We ran r2SCAN on the Ti₂V₂W₃ (101̄1) surface [R3̄m] (film thickness 7.5 Å) and found that its workfunction is 3.7 eV.
We ran HSEsol on a (112̄0) slab of ScPdSi (ca. 11 Å thick, in the ordered crystal's own setting, outermost Pd sites occupied by Ag) and found that its workfunction is 4.5 eV.
When the (100) surface of ZrTiCu [P4/nmm] (6.1 Å film) is calculated with r2SCAN, the workfunction is 3.4 eV.
When the bcc vanadium (112̄0) surface (film thickness 10.7 Å) is calculated with PBEsol, the workfunction is 4.9 eV. Measurements on V (bcc, Im-3m) find a work function of 4.11 eV (photoelectric).